Calculated properties

anti-post-perovskite V3PN (single-crystalline, (101) top surface, in-plane current with I ⟂ [10-1], specularity parameter p = 0 at all surfaces) was studied in r²SCAN + a Boltzmann size-effect model (remark: not checked against measurements; its bulk resistivity comes from a calculation that missed its lab check; the mean free path is too short for Boltzmann transport to be reliable), where its ρ(295 K) of a square wire, w = h = 5 nm equals 135 μΩ cm, its ρ(295 K) of a square wire, w = h = 10 nm equals 113 μΩ cm and its ρ(295 K) of a square wire, w = h = 20 nm equals 103 μΩ cm.

Within r²SCAN + a Boltzmann size-effect model, SrAu5 (space group P6/mmm) ((11-20) top surface, current in that plane and perpendicular to [0001], single crystal with fully diffuse surfaces) (remark: not checked against measurements; its bulk resistivity comes from a calculation that missed its lab check) is found to have a ρ(295 K) of a square wire, w = h = 5 nm of 59.0 μΩ cm, a ρ(295 K) of a square wire, w = h = 10 nm of 41.0 μΩ cm and a ρ(295 K) of a square wire, w = h = 20 nm of 31.6 μΩ cm.

ε-SnCu3 (space group #59) (top-surface normal (001), J in the surface plane, J ⊥ [100], single crystal, p = 0, b > a setting) was studied in r²SCAN + a Boltzmann size-effect model (remark: not checked against measurements; its bulk resistivity comes from a calculation that missed its lab check), where its ρ(295 K) of a square wire, w = h = 5 nm equals 22.9 μΩ cm, its ρ(295 K) of a square wire, w = h = 10 nm equals 14.6 μΩ cm and its ρ(295 K) of a square wire, w = h = 20 nm equals 10.3 μΩ cm.

Al2Pt3Sr (space group #191) (single-crystalline, (10-10) top surface, I ∥ [0001], specularity parameter p = 0 at all surfaces) was studied in PBEsol + a Boltzmann size-effect model (remark: not checked against measurements; its bulk resistivity comes from a calculation that missed its lab check; the lattice has imaginary phonons at 295 K in one or more functionals), where its ρ(295 K) of a square wire, w = h = 5 nm equals 11.0 μΩ cm, its ρ(295 K) of a square wire, w = h = 10 nm equals 7.99 μΩ cm and its ρ(295 K) of a square wire, w = h = 20 nm equals 6.50 μΩ cm.

hcp zinc (orientation-averaged, single crystal, diffuse surface scattering (p = 0)) was studied in RPBE + a Boltzmann size-effect model (remark: not checked against measurements), where its ρ(295 K) of a square wire, w = h = 5 nm equals 27.3 μΩ cm, its ρ(295 K) of a square wire, w = h = 10 nm equals 17.6 μΩ cm, its ρ(295 K) of a square wire, w = h = 20 nm equals 12.7 μΩ cm and its ρ(295 K) of a square wire, w = h = 50 nm equals 9.83 μΩ cm.

Within r²SCAN + a Boltzmann size-effect model, Ni5Ga3 (space group Cmmm) ((100) top surface, current along [001], single crystal with fully diffuse surfaces, with the a axis shorter than b) (remark: not checked against measurements; its bulk resistivity comes from a calculation that missed its lab check) is found to have a ρ(295 K) of a square wire, w = h = 5 nm of 34.2 μΩ cm, a ρ(295 K) of a square wire, w = h = 10 nm of 23.9 μΩ cm and a ρ(295 K) of a square wire, w = h = 20 nm of 18.3 μΩ cm.

Within r²SCAN + a Boltzmann size-effect model, AlTa3C2 MAX phase (single-crystalline, (10-10) top surface, in-plane current with I ⟂ [-12-10], specularity parameter p = 0 at all surfaces) (remark: not checked against measurements; its bulk resistivity comes from a calculation that missed its lab check) is found to have a ρ(295 K) of a square wire, w = h = 5 nm of 218 μΩ cm, a ρ(295 K) of a square wire, w = h = 10 nm of 128 μΩ cm and a ρ(295 K) of a square wire, w = h = 20 nm of 81.4 μΩ cm.

Within r²SCAN + SOC + a Boltzmann size-effect model, AuCu3-type Ga3Lu (orientation-averaged, single crystal, diffuse surface scattering (p = 0)) (remark: not checked against measurements; its bulk resistivity comes from a calculation that missed its lab check) is found to have a ρ(295 K) of a square wire, w = h = 5 nm of 31.1 μΩ cm, a ρ(295 K) of a square wire, w = h = 10 nm of 21.9 μΩ cm, a ρ(295 K) of a square wire, w = h = 20 nm of 17.2 μΩ cm and a ρ(295 K) of a square wire, w = h = 50 nm of 14.5 μΩ cm.

MnP-type palladium monosilicide (space group #62) (single-crystalline, (110) top surface, in-plane current with I ⟂ [001], specularity parameter p = 0 at all surfaces) was studied in r²SCAN + a Boltzmann size-effect model (remark: not checked against measurements; its bulk resistivity comes from a calculation that missed its lab check), where its ρ(295 K) of a square wire, w = h = 5 nm equals 35.6 μΩ cm, its ρ(295 K) of a square wire, w = h = 10 nm equals 24.0 μΩ cm and its ρ(295 K) of a square wire, w = h = 20 nm equals 18.4 μΩ cm.

half-Heusler BiNiMg (single-crystalline, (001) top surface, I ∥ [110], specularity parameter p = 0 at all surfaces) was studied in r²SCAN + a Boltzmann size-effect model (remark: not checked against measurements; its bulk resistivity comes from a calculation that missed its lab check), where its ρ(295 K) of a square wire, w = h = 5 nm equals 33.7 μΩ cm, its ρ(295 K) of a square wire, w = h = 10 nm equals 21.4 μΩ cm and its ρ(295 K) of a square wire, w = h = 20 nm equals 15.3 μΩ cm.

B2 RuGa (space group Pm-3m) ((111) top surface, current in that plane and perpendicular to [10-1], single crystal with fully diffuse surfaces) was studied in r²SCAN + a Boltzmann size-effect model (remark: not checked against measurements; its bulk resistivity comes from a calculation that missed its lab check), where its ρ(295 K) of a square wire, w = h = 5 nm equals 22.2 μΩ cm, its ρ(295 K) of a square wire, w = h = 10 nm equals 16.0 μΩ cm and its ρ(295 K) of a square wire, w = h = 20 nm equals 13.0 μΩ cm.

Cu2CaSi2 (space group #139) (single-crystalline, (100) top surface, I ∥ [010], specularity parameter p = 0 at all surfaces) was studied in r²SCAN + a Boltzmann size-effect model (remark: not checked against measurements; its bulk resistivity comes from a calculation that missed its lab check), where its ρ(295 K) of a square wire, w = h = 5 nm equals 39.8 μΩ cm, its ρ(295 K) of a square wire, w = h = 10 nm equals 24.3 μΩ cm and its ρ(295 K) of a square wire, w = h = 20 nm equals 16.5 μΩ cm.

Al2CuMg (space group Cmcm) ((001) top surface, current in that plane and perpendicular to [100], single crystal with fully diffuse surfaces) was studied in r²SCAN + a Boltzmann size-effect model (remark: not checked against measurements; its bulk resistivity comes from a calculation that missed its lab check), where its ρ(295 K) of a square wire, w = h = 5 nm equals 35.5 μΩ cm, its ρ(295 K) of a square wire, w = h = 10 nm equals 22.8 μΩ cm and its ρ(295 K) of a square wire, w = h = 20 nm equals 15.8 μΩ cm.

theta-Ga2Cu (single-crystalline, (111) top surface, I ∥ [1-10], specularity parameter p = 0 at all surfaces) was studied in r²SCAN + a Boltzmann size-effect model (remark: not checked against measurements; its bulk resistivity comes from a calculation that missed its lab check), where its ρ(295 K) of a square wire, w = h = 5 nm equals 25.9 μΩ cm, its ρ(295 K) of a square wire, w = h = 10 nm equals 15.9 μΩ cm and its ρ(295 K) of a square wire, w = h = 20 nm equals 10.9 μΩ cm.

Re3N (space group #187) (single-crystalline, (0001) top surface, in-plane current with I ⟂ [11-20], specularity parameter p = 0 at all surfaces) was studied in r²SCAN + a Boltzmann size-effect model (remark: not checked against measurements; its bulk resistivity comes from a calculation that missed its lab check), where its ρ(295 K) of a square wire, w = h = 5 nm equals 34.0 μΩ cm, its ρ(295 K) of a square wire, w = h = 10 nm equals 25.1 μΩ cm and its ρ(295 K) of a square wire, w = h = 20 nm equals 20.7 μΩ cm.

Within PBEsol + a Boltzmann size-effect model, Ag2ScAl (space group Fm-3m) (averaged over orientations, single crystal with fully diffuse surfaces) (remark: not checked against measurements; its bulk resistivity comes from a calculation that missed its lab check) is found to have a ρ(295 K) of a square wire, w = h = 5 nm of 45.6 μΩ cm, a ρ(295 K) of a square wire, w = h = 10 nm of 31.3 μΩ cm, a ρ(295 K) of a square wire, w = h = 20 nm of 24.2 μΩ cm and a ρ(295 K) of a square wire, w = h = 50 nm of 20.2 μΩ cm.